F on N's site with added H near the interface of Si3N4 on the polar faces of GaN (in the GaN, 1.2 Å away from interface 1 with Si3N4, gallium face (0001)) was studied in r2SCAN meta-GGA (remark: one site in one model; its depth differs with its charge; not checked against measurements), where its Eb,H (positive if bound) w.r.t. interstitial H 4.9 Å into GaN at EF = EV(GaN) equals 0.32 eV and its dissociation energy to interstitial H 4.9 Å inside the GaN, Fermi level at the middle of the GaN band gap equals 0.32 eV.